DFT results

## β-Si3N4(0001) surface terminated with 6.0 NH2 and 6.0 NH per nm², band of the N-H stretch of weakly hydrogen-bonded NH bonded to two Si (one mode per cell) at the reacting site before the step N-H* + Hf(NEtMe)4 → N-Hf(NEtMe)3* + HNEtMe, slab model with a cell area of 1.5 nm²
r2SCAN+rVV10 results
remark: such values missed their lab check in r2SCAN+rVV10; rough for a hydrogen-bonded group
anharmonic frequency (Morse estimate): 3222 cm⁻¹

## amorphous SiO2 with 4.1 OH per nm², band of the O-H stretch of hydrogen-bonded OH bonded to Si (the 2nd highest in wavenumber of 3 such; one mode per cell) at the reacting site after the step O-H* + SiMe2(NMe2)2 → O-SiMe(NMe2)2* + CH4, 1.5 nm² cell
r2SCAN+rVV10 results
remark: such values missed their lab check in r2SCAN+rVV10; one small patch, and a learned potential made the glass; the product may have lower forms; rough for a hydrogen-bonded group
anharmonic frequency (Morse estimate): 3104 cm⁻¹